Calculated properties

compound	case	functional	remark	mean energy of the lowest Sb p level in the valence band (above the valence band edge) [eV]	bottom of the lowest Sb p level in the valence band (above the valence band edge) [eV]	top of the lowest Sb p level in the valence band (above the valence band edge) [eV]	filling of the lowest Sb p level in the valence band [%]	share on Sb of the lowest Sb p level in the valence band [%]
3C-SiC:Sb (F-43m, [Sb] = 1.5×10²¹ cm⁻³, 3.12% of C sites)	without spin-orbit coupling, periodic arrangement of neutral dopant atoms, undoped bulk r2SCAN cell dimensions	HSE06 on r2SCAN geometries	not checked against measurements	-0.810	-0.810	-0.810	100	36